When a neutral Ga-on-Ag antisite in AgGaO2 in P3m1 (36-atom cell) is calculated with r2SCAN, the N(E) within ~0.4 eV of EF is 0.076 states/eV per atom.